Computed values

| crystal | case | functional | remark | calculated EC − EV of the undoped host [eV] |
|---|---|---|---|---|
| Si (Fd-3m) with Te on 1.56% of the Si sites (7.7×10²⁰ cm⁻³) | periodic array of neutral dopants, at the undoped r2SCAN lattice, no spin-orbit coupling | TASK on r2SCAN geometries | not checked against measurements | 1.024 |